Computed values

Task: estimate the HSE03 result for a slab model of the (001) surface of ZnInGa (roughly 12 angstroms thick, using the ordered phase's crystallographic axes, outermost gallium atoms replaced by cadmium).
Answer: E_vac − E_F 3.70 eV